{"compound": "Mg₅PdCd₄Si₁₀P₂₀", "space_group": "I4̄, tetragonal", "system": "neutral vacancy on the magnesium sublattice (VMg), Mg-rich", "method": "r2SCAN meta-GGA", "formation energy [eV]": 3.93}
{"compound": "Na4PbMgIn2Se2S6", "space_group": "P2/m", "system": "neutral In vacancy, In-rich", "method": "r2SCAN meta-GGA", "formation energy [eV]": 4.35}
{"compound": "HoIrSi", "space_group": "Pnma, orthorhombic", "system": "neutral vacancy on the holmium sublattice (VHo), Ho-rich", "method": "r2SCAN meta-GGA", "formation energy [eV]": 3.86}
{"compound": "BaIrSb₂", "space_group": "Cmcm, orthorhombic", "system": "neutral vacancy on the barium sublattice (VBa), Ba-rich", "method": "r2SCAN meta-GGA", "formation energy [eV]": 3.81}
{"compound": "SrCa₃Hf₄O₁₂", "space_group": "Pmc2₁, orthorhombic", "system": "neutral vacancy on the oxygen sublattice (VO), O-rich", "method": "r2SCAN meta-GGA", "formation energy [eV]": 7.17}
{"compound": "Mg₂Ti₇O₁₅", "space_group": "P2₁/m, monoclinic", "system": "neutral vacancy on the oxygen sublattice (VO), O-rich", "method": "r2SCAN meta-GGA", "formation energy [eV]": 5.62}
{"compound": "PbHgS₂", "space_group": "R3̄m, rhombohedral", "system": "neutral vacancy on the lead sublattice (VPb), Pb-rich", "method": "r2SCAN+rVV10", "formation energy [eV]": 1.68}
{"compound": "Er₈Os₅Cu₃", "space_group": "P4/mmm, tetragonal", "system": "neutral vacancy on the osmium sublattice (VOs), Os-rich", "method": "r2SCAN meta-GGA", "formation energy [eV]": 0.30}
{"compound": "NaSi6N4", "space_group": "Cc", "system": "neutral N vacancy, N-rich", "method": "r2SCAN meta-GGA", "formation energy [eV]": 4.62}
{"compound": "Li₃Mn₃O₈", "space_group": "Pmna, orthorhombic", "system": "neutral vacancy on the oxygen sublattice (VO), O-rich", "method": "r2SCAN meta-GGA", "formation energy [eV]": 0.40}
{"compound": "Hg₂CdZnS₄", "space_group": "P2, monoclinic", "system": "neutral vacancy on the zinc sublattice (VZn), Zn-rich", "method": "r2SCAN meta-GGA", "formation energy [eV]": 3.99}
{"compound": "spinel CdIn₂Se₄", "system": "neutral vacancy on the indium sublattice (VIn), In-rich", "method": "r2SCAN+rVV10", "formation energy [eV]": 4.47}
{"compound": "Na₄Ag₂MnCl₈", "space_group": "I4/mmm, tetragonal", "system": "neutral vacancy on the silver sublattice (VAg), Ag-rich", "method": "r2SCAN+rVV10", "formation energy [eV]": 0.52}
{"compound": "Zr2InN", "space_group": "P63/mmc", "system": "neutral N vacancy, N-rich", "method": "r2SCAN meta-GGA", "formation energy [eV]": 4.60}
{"compound": "YbY₂HfSe₆", "space_group": "R3, rhombohedral", "system": "neutral vacancy on the selenium sublattice (VSe), Se-rich", "method": "r2SCAN meta-GGA", "formation energy [eV]": 4.69}
{"compound": "Mn₄VN₅", "space_group": "P6₃/mmc, hexagonal", "system": "neutral vacancy on the nitrogen sublattice (v_N), N-rich", "method": "r2SCAN meta-GGA", "formation energy [eV]": 0.73}
{"compound": "TaNbC", "space_group": "Pca21", "system": "neutral C vacancy, C-rich", "method": "r2SCAN meta-GGA", "formation energy [eV]": 2.88}
{"compound": "Y₂CdSe₄", "space_group": "Pnma, orthorhombic", "system": "neutral vacancy on the selenium sublattice (VSe), Se-rich", "method": "r2SCAN+rVV10", "formation energy [eV]": 3.38}
{"compound": "MgCr₂N₃", "space_group": "P3̄m1, trigonal", "system": "neutral vacancy on the nitrogen sublattice (VN), N-rich", "method": "r2SCAN meta-GGA", "formation energy [eV]": 0.93}
{"compound": "Rb16PbTi15O40", "space_group": "Cm", "system": "neutral O vacancy, O-rich", "method": "r2SCAN+U", "formation energy [eV]": 0.62}
{"compound": "Eu₂Hf₇N₁₁", "space_group": "C2/m, monoclinic", "system": "neutral vacancy on the nitrogen sublattice (VN), N-rich", "method": "r2SCAN meta-GGA", "formation energy [eV]": 2.31}
{"compound": "YScN₂", "space_group": "Fd3̄m, cubic", "system": "neutral vacancy on the nitrogen sublattice (VN), N-rich", "method": "r2SCAN meta-GGA", "formation energy [eV]": 2.60}
{"compound": "AcVO₄", "space_group": "I4₁/amd, tetragonal", "system": "neutral vacancy on the oxygen sublattice (v_O), O-rich", "method": "r2SCAN meta-GGA", "formation energy [eV]": 5.72}
{"compound": "BiAl(BO3)2", "space_group": "R-3", "system": "neutral O vacancy, O-rich", "method": "r2SCANh", "formation energy [eV]": 6.09}
{"compound": "Ag22Cu8TiTa8MoTe40", "space_group": "P-4", "system": "neutral Cu vacancy, Cu-rich", "method": "r2SCAN meta-GGA", "formation energy [eV]": 0.87}
{"compound": "RbY2AsS2", "space_group": "P-3m1", "system": "neutral S vacancy, S-rich", "method": "r2SCAN meta-GGA", "formation energy [eV]": 4.77}
{"compound": "PbHfO₃", "space_group": "R3c, rhombohedral", "system": "neutral vacancy on the oxygen sublattice (VO), O-rich", "method": "r2SCAN meta-GGA", "formation energy [eV]": 5.59}
{"compound": "TiO", "space_group": "Pm3̄m, cubic", "system": "neutral vacancy on the titanium sublattice (VTi), Ti-rich", "method": "r2SCAN meta-GGA", "formation energy [eV]": 2.84}
{"compound": "Ba₁₁Bi₄Te₅", "space_group": "Cc, monoclinic", "system": "neutral vacancy on the tellurium sublattice (VTe), Te-rich", "method": "r2SCAN+rVV10", "formation energy [eV]": 4.53}
{"compound": "Ba₂PdH₄", "space_group": "Pnma, orthorhombic", "system": "neutral vacancy on the barium sublattice (VBa), Ba-rich", "method": "r2SCAN+rVV10", "formation energy [eV]": 3.46}
{"compound": "BaPdS", "space_group": "Cmcm, orthorhombic", "system": "neutral vacancy on the sulfur sublattice (VS), S-rich", "method": "r2SCAN meta-GGA", "formation energy [eV]": 3.78}
{"compound": "LaB₇C₃N₄", "space_group": "P6₃/m, hexagonal", "system": "neutral vacancy on the nitrogen sublattice (VN), N-rich", "method": "r2SCAN meta-GGA", "formation energy [eV]": 6.32}